| formula | space group | method | lowest zone-centre optic mode frequency (negative when imaginary) [cm^-1] |
|---|---|---|---|
| gray antimony (Sb) | - | r2SCAN | 112.4 |
| Ir2PtNiSi4 | #6 | SevenNet-0 (machine-learned potential) | 57.34 |